Compound	System	Functional	Remark	0/-1 CTL referenced to the VBM of amorphous HfO2 [eV]	-1/-2 CTL referenced to the VBM of amorphous HfO2 [eV]
a-HfO2/a-SiO2 interface with a nearby oxygen vacancy	0.3 Å into the a-HfO2 from interface 1	hybrid DFT (HSE06)	one site in one model; the glass itself may hold the carrier; this method missed its lab check	4.89	5.00